First-principles data

A lattice P atom given an initial recoil energy in In1 P1 (F-43m, #216) (bonded to 4 In, 144-atom cell at 0 K, kicked about 3° off [111], 68° from pointing at a bonded neighbour, on a line that passes 2.2 Å from the In atom 4.4 Å ahead, one trajectory after a recoil of 9.09 eV) was studied in r2SCAN molecular dynamics, where its number of vacant In sites left equals 0.00, its number of vacant P sites left equals 1, its number of atoms left out of place (interstitial, shifted or on another element's site) equals 3, its number of atoms that took a like atom's site equals 0.00 and its final distance of the struck atom from its site equals 3.1 Å.